Compound & Symmetry & System & Theory & Remark & Result \\
\hline
ruthenium silicide RuSi & Pm$\bar{3}$m & Ar$_{i}$ center, Ar replaces Si and the displaced Si goes off-lattice (lowest-energy site), 8 Ru/7 Si neighbours, vs. Ar gas & r2SCAN & not checked against measurements; the small cell strains the interstitial, raising its energy & solution energy (without zero-point energy) 13.48 eV; solution energy (with zero-point energy) 13.54 eV \\
Al$_{0.25}$Ga$_{0.75}$N(0001)–Al$_{2}$O$_{3}$ interface structure & - & Ga atom (bonded to 1 O at 1.88 Å, 2 N at 1.91 Å and 1 F at 1.92 Å; bonded to the added F; 0.8 Å into the Al0.25Ga0.75N from the interface at the Ga face (0001) of Al0.25Ga0.75N) at an N vacancy with added F (charge 0; 0.6 Å into the Al0.25Ga0.75N from the interface at the Ga face (0001) of Al0.25Ga0.75N) in a stack & HSE06 ΔSCF & atoms' shifts narrowly missed their lab check; one small model of the interface; the glass has partly ordered & core-level Ga 2p binding-energy shift (relative to the same atom without the defect) 0.63 eV \\
TiN(111) with 1 ML O in the next-layer N positions and H on one third of the O & - & band of the symmetric Si-C stretch of CH3 bonded to Si (one mode per cell) at the reacting site after the step O-H* + SiMe3(NMe2) → O-SiMe3* + HNMe2, supercell cross-section 0.9 nm² & PBEsol & an idealized termination; the product may have lower forms & mean length of the stretching bonds 1.865 Å \\
wurtzite ZnO alloyed with Be at 8.33% of the cation sites & - & (0001) film, +3% biaxial strain, Zn$_{44}$Be$_{4}$O$_{48}$ SQS cell, homogeneous polarization switching via the h-BN-like structure & r2SCAN+rVV10 & - & mean travel of the anions relative to the cations 1.035 Å; effective charge of an anion over its travel -2.08 e \\